First-principles data

RPBE gives a Ge-centred dangling bond with Si₂Ge back-bonds near the SiO₂/Si₀.₅Ge₀.₅(001) interface with Si₀.₅Ge₀.₅ at its own relaxed lattice constant (0.9 Å into the Si0.5Ge0.5 from interface 1, total charge 0, reaction: Ge-H + H′2 → Ge-H′ + HH′) (remark: one path at one site in one model; HSE06 and r2SCAN have different tops; the same calculation in HSE06 missed its lab check) an energy at the top of the reaction barrier, taking the isolated uncharged passivated site plus H₂ in vacuum as zero of 3.48 eV.